Calculated properties

IrBr$_2$Cl$_6$ [C2/c] was studied in r2SCAN+rVV10, where its separation of the two highest valence bands in the VBM spin channel equals 0.07 eV.
Within r2SCAN+U, NaMnAsO$_7$C [P2$_1$] is found to have a separation of the two highest valence bands in the VBM spin channel of 0.00 eV.
Within DFT (r2SCAN), MnSr$_2$N$_3$ [Cmce] is found to have a separation of the two highest valence bands in the VBM spin channel of 0.00 eV.
Rb$_4$P$_3$ [Cmcm] was studied in r2SCAN+rVV10, where its separation of the two highest valence bands in the VBM spin channel equals 0.04 eV.
VTi$_2$Ba$_3$O$_9$ [C2/m] was studied in r2SCAN+U, where its separation of the two highest valence bands in the VBM spin channel equals 0.71 eV.
Within r2SCAN+U, Al$_3$NiLa$_4$O$_{12}$ [I4/mmm] is found to have a separation of the two highest valence bands in the VBM spin channel of 0.68 eV.
Within DFT (r2SCAN), GdSmO$_2$S [P3m1] is found to have a separation of the two highest valence bands in the VBM spin channel of 0.00 eV.
Within DFT (r2SCAN), RuCd$_2$Li$_3$O$_6$ [C2/m] is found to have a separation of the two highest valence bands in the VBM spin channel of 0.14 eV.
Within r2SCAN+U, MoV$_2$HfO$_6$ [R3] is found to have a separation of the two highest valence bands in the VBM spin channel of 0.00 eV.
Fe$_2$Ce$_2$O$_5$S$_2$ [I4/mmm] was studied in DFT (r2SCAN), where its separation of the two highest valence bands in the VBM spin channel equals 0.00 eV.
Within r2SCAN+rVV10, Ag2MnGeSe4 [Pmn21] is found to have a separation of the two highest valence bands in the VBM spin channel of 0.07 eV.
FrU(PO4)2 [P-3m1] was studied in r2SCAN+U, where its separation of the two highest valence bands in the VBM spin channel equals 0.13 eV and its splitting between the highest spin-up and highest spin-down valence states equals 0.18 eV.